First-principles data

r²SCAN+D3(BJ) gives Mg$_2$Sc$_2$S$_2$Se$_3$ (P$\bar{3}$m1, trigonal) a conduction-band effective mass of 4.00 m_e.
r2SCAN meta-GGA gives Ba$_2$ZrPbO$_6$ (I4/m, tetragonal) a conduction-band effective mass of 0.37 m_e.
evGW0@PBEsol predicts that AgMg2GaTe4 (I-42m) has a theoretical direct gap E$_g$,dir of 2.257 eV.
r2SCAN meta-GGA gives Al$_2$Se$_2$Te (I4$_1$md, tetragonal) (2 GPa) a length of lattice vector a of 7.180 Å, a cell parameter along the c axis of 10.49 Å, a volumetric mass density of 4.169 g/cm3, an average nearest-neighbor distance of 2.424 Å, a shortest Te–neighbor distance in the first coordination shell of 2.561 Å and a distance from tellurium to the furthest atom in its first coordination sphere of 2.561 Å.
DFT (PBEsol) predicts that Ti2WC2Si (P3m1) has a single-crystal elastic constant C33 of 390.1 GPa, a single-crystal elastic constant C44 of 177.9 GPa, a ν (Hill average) of 0.249, a v$_L$ (polycrystal) of 7.211 km/s, an isotropic aggregate V$_S$ of 4.169 km/s and a Θ$_D$ (elastic) of 606.4 K.
LDA (VWN) predicts that WPtMo$_2$S$_8$ (P$\bar{6}$m2, hexagonal) has a density of states N(E) averaged over approximately E$_F$ ± 0.4 eV of 0.241 states/eV per atom.
HSE06 hybrid DFT predicts that Ba$_3$HfZrTiO$_9$ (P3m1, trigonal) ((0001)-plane biaxial strain: +2%) has a lowest optical phonon frequency at Γ (imaginary shown as negative) of 53.95 cm⁻¹.
DFT (PBEsol) predicts that MgNi4Sb (F-43m) has a density of states N(E) averaged over approximately E$_F$ ± 0.2 eV of 0.915 states/eV per atom, a polycrystalline shear modulus in the Voigt-Reuss-Hill approximation of 52.57 GPa, a Young's modulus (Voigt–Reuss–Hill average) of 141.3 GPa, a single-crystal elastic constant C11 of 201.1 GPa, a single-crystal elastic constant C12 of 126.3 GPa and a single-crystal elastic constant C44 of 66.08 GPa.